We ran r²SCAN+rVV10 on CdSnCl6 (P312) and found that its magnetic moment per atom is 0.00 μB per atom.

When Al7Zn2V3 (#123) is calculated with DFT-r2SCAN, the magnetic moment per atom is 0.00 μB per atom.

When cristobalite-type phosphorus oxynitride (#24) is calculated with DFT-r2SCAN, the magnetic moment per atom is 0.00 μB per atom.

We ran DFT-r2SCAN on LiSi5BO12 (C2221) and found that its magnetic moment per atom is 0.00 μB per atom.

We ran DFT-PBE on AlAuCa (#62) and found that its magnetic moment per atom is 0.00 μB per atom.

When InYBa2Te5 (#36) is calculated with r²SCAN+rVV10, the magnetic moment per atom is 0.00 μB per atom.

When BeInF5 (Pnma) is calculated with r²SCAN+rVV10, the magnetic moment per atom is 0.00 μB per atom.

When Cu3K3Se2S (#63) is calculated with r²SCAN+rVV10, the magnetic moment per atom is 0.00 μB per atom.

When Ti2AlSi3 (Amm2) is calculated with DFT-r2SCAN, the magnetic moment per atom is 0.00 μB per atom.

We ran DFT-r2SCAN on Cu7Zn4S8 (R3m) and found that its magnetic moment per atom is 0.00 μB per atom.

When Rh2LaB2 (#70) is calculated with DFT-r2SCAN, the magnetic moment per atom is 0.00 μB per atom.

We ran r²SCAN+rVV10 on SnPbSrF6 (#39) and found that its magnetic moment per atom is 0.00 μB per atom.